Simulation summary

compound & space group & system & theory & result \\
\hline
Mg$_{4}$HgO$_{5}$ & I4/m & - & DFT-PBEsol & median ħω of optical transitions 7.074 eV \\
CO$_{2}$ & P4$_{2}$/mnm & at 2 GPa & MVS & median ħω of optical transitions 10.55 eV \\
Ag$_{3}$PO$_{4}$ & P-43n & +2.25% biaxial strain in the (001) plane & DFT-PBEsol & median ħω of optical transitions 6.311 eV; strain-induced change in total energy 3.233 meV per atom; avg. in-plane stress (+ = tension) 1.802 GPa \\
Sr$_{2}$Sc$_{2}$O$_{5}$ & P4/mmm & - & v2-sregTM & median ħω of optical transitions 7.694 eV \\
MgSc$_{2}$HfN$_{4}$ & P2/m & - & DFT-r2SCAN & median ħω of optical transitions 5.081 eV \\
CS$_{2}$ & Cmce & -2.4% biaxial strain in the (001) plane & r2SCAN+rVV10 & median ħω of optical transitions 4.333 eV; strain-induced change in total energy 0.245 meV per atom; avg. in-plane stress (+ = tension) -0.099 GPa \\
AgZn$_{2}$GaO$_{4}$ & Aem2 & - & DFT-r2SCAN & median ħω of optical transitions 5.681 eV; total energy with respect to the I-42m-ordered phase 37.11 meV per atom \\
HgBe$_{7}$S$_{6}$Se$_{2}$ & P3m1 & - & DFT-r2SCAN & median ħω of optical transitions 7.320 eV \\